In2 Li1 P1 S2 in I-4m2, No. 119 by r²SCAN+rVV10 -> magnetic moment 0.00 Bohr magnetons per atom
bismuth manganese trioxide (BiMnO3) in Pnma, No. 62 by DFT-r2SCAN (remark: the magnetic order is undecided) -> magnetic moment 0.80 Bohr magnetons per atom [experimental value: BiMnO3 (phase not stated): saturation moment per atom = 0.72 μB (polycrystal, bulk)]
Ce1 Ru1 Tl1 in P4/nmm, No. 129 by DFT-r2SCAN -> magnetic moment 0.00 Bohr magnetons per atom
Ga1 O8 Ta1 Ti2 in Pmmm, No. 47 by DFT-r2SCAN -> magnetic moment 0.00 Bohr magnetons per atom
ordered CsI0.2Br0.8 in C2/m, No. 12 by rev-vdW-DF2 -> magnetic moment 0.00 Bohr magnetons per atom
Ni3 S4 V1 in P-43m, No. 215 by DFT-r2SCAN -> magnetic moment 0.37 Bohr magnetons per atom
Al1 Br1 Se1 in Pnma, No. 62 by HSE06+D3 -> magnetic moment 0.00 Bohr magnetons per atom
Ba1 Ni1 S2 in P4/nmm, No. 129 by DFT-PBEsol -> magnetic moment 0.00 Bohr magnetons per atom
Na3VS4 in I-43m by DFT-PBE -> magnetic moment 0.00 Bohr magnetons per atom
lutetium oxide bromide (LuOBr) in Pnma, No. 62 by r²SCAN+rVV10 -> magnetic moment 0.00 Bohr magnetons per atom
Cr1 Ir1 O4 in P-421m, No. 113 by DFT-r2SCAN -> magnetic moment 0.25 Bohr magnetons per atom
Ca2 I1 La3 Pb3 in P63/mcm, No. 193 by DFT-PBE -> magnetic moment 0.00 Bohr magnetons per atom
Ge2 La1 Mn2 in I4/mmm, No. 139 by r²SCAN+rVV10 -> magnetic moment 0.00 Bohr magnetons per atom [experimental value: saturation moment per atom = 0.62 μB (single crystal, 0 K, magnetization)]
Fe4 O11 Sr4 in I4/mmm, No. 139 by r²SCAN+U -> magnetic moment 0.00 Bohr magnetons per atom
Br6 Li1 Mn1 Ru1 in P312, No. 149 by r²SCAN+U (remark: the magnetic order is undecided) -> magnetic moment 0.00 Bohr magnetons per atom
Cu1 O8 Tl1 W2 in P2, No. 3 by DFT-r2SCAN -> magnetic moment 0.00 Bohr magnetons per atom
Ca1 Ga2 Ni1 in Cmcm, No. 63 by r²SCAN+rVV10 -> magnetic moment 0.00 Bohr magnetons per atom
Co2PtO5 in C2/c by r²SCAN+U -> magnetic moment 0.00 Bohr magnetons per atom
As2 Ba1 K4 in P-4m2, No. 115 by DFT-PBE -> magnetic moment 0.00 Bohr magnetons per atom
Ge1 Na1 O5 Os1 in C2/c, No. 15 by DFT-r2SCAN -> magnetic moment 0.00 Bohr magnetons per atom
Fe1 K2 Mn2 S4 in C222, No. 21 by DFT-PBE -> magnetic moment 0.00 Bohr magnetons per atom
Cu1 Pd2 S4 V1 in P-42m, No. 111 by DFT-r2SCAN -> magnetic moment 0.00 Bohr magnetons per atom
Ca1 Cu2 S2 in Pnnm, No. 58 by DFT-r2SCAN -> magnetic moment 0.00 Bohr magnetons per atom
Ba1 H5 Ir1 Sr1 in P4/nmm, No. 129 by DFT-r2SCAN -> magnetic moment 0.00 Bohr magnetons per atom